DFT-LDA run on NiBrI in R3m, rhombohedral finished: net spin moment = 0.00 Bohr magnetons per atom
SCAN run on manganese cobalt sulfide (MnCoS) in F4̄3m, cubic finished: net spin moment = 1.33 Bohr magnetons per atom